Calculated properties

At the r²SCAN level, Ag₃Sn₂Si₃P₆ (space group No. 217) shows an electrons per atom (filled shells, Si 3p) of 2.4, an electrons per atom (filled shells, P 3p) of 3.7 and a band centre from the valence band top (filled shells, P 3p) of -4.45 eV. According to r2SCAN+rVV10, Y₄CBiSb (space group No. 63) has a formation energy of -0.91 eV/atom.